Simulation summary

Within r2SCAN, Hf7ZrO16 (space group P1) is found to have a mean Bader charge (Hf) of 2.74 e, a mean Bader charge (Zr) of 2.70 e and a mean Bader charge (O) of -1.37 e.
Within r2SCAN, hexagonal HfIrAl (space group P-62m) is found to have a mean Bader charge (Hf) of 1.72 e, a mean Bader charge (Ir) of -3.44 e and a mean Bader charge (Al) of 1.71 e.
hexagonal Ni5CuSi3 (space group P63/mcm) was studied in r2SCAN, where its mean Bader charge (Ni) equals -0.33 e, its mean Bader charge (Cu) equals 0.11 e and its mean Bader charge (Si) equals 0.51 e.
Within r2SCAN, MgTiPd2Al2 (space group P-3m1) is found to have a mean Bader charge (Mg) of 1.59 e, a mean Bader charge (Ti) of 1.24 e, a mean Bader charge (Pd) of -2.61 e and a mean Bader charge (Al) of 1.19 e.
hexagonal RaPdO3 (space group P63/mmc) was studied in r2SCAN, where its mean Bader charge (Ra) equals 1.69 e, its mean Bader charge (Pd) equals 1.37 e and its mean Bader charge (O) equals -1.02 e.
tetragonal Hf2MnPd9 (space group P4/mmm) was studied in r2SCAN, where its mean Bader charge (Hf) equals 1.85 e, its mean Bader charge (Mn) equals 0.93 e and its mean Bader charge (Pd) equals -0.51 e.
Within r2SCAN, orthorhombic BaRuIn4 (space group Pmma) is found to have a mean Bader charge (Ba) of 1.19 e, a mean Bader charge (Ru) of -0.93 e and a mean Bader charge (In) of -0.06 e.
Ni2Sb (space group P4/nmm) was studied in r2SCAN, where its mean Bader charge (Ni) equals -0.11 e and its mean Bader charge (Sb) equals 0.22 e.
Within r2SCAN+rVV10, monoclinic KLaSiTe4 (space group P21) is found to have a mean Bader charge (K) of 0.83 e, a mean Bader charge (La) of 1.75 e, a mean Bader charge (Si) of 0.93 e and a mean Bader charge (Te) of -0.88 e.
tetragonal YMnAl5 (space group P4/mmm) was studied in r2SCAN, where its mean Bader charge (Y) equals 1.34 e, its mean Bader charge (Mn) equals -2.06 e and its mean Bader charge (Al) equals 0.14 e.
Within r2SCAN, SrAlCmO4 (space group I4mm) is found to have a mean Bader charge (Sr) of 1.57 e, a mean Bader charge (Al) of 2.59 e, a mean Bader charge (Cm) of 2.07 e and a mean Bader charge (O) of -1.56 e.
hexagonal Sc3GaO (space group P63/mmc) was studied in r2SCAN, where its mean Bader charge (Sc) equals 1.33 e, its mean Bader charge (Ga) equals -2.41 e and its mean Bader charge (O) equals -1.52 e.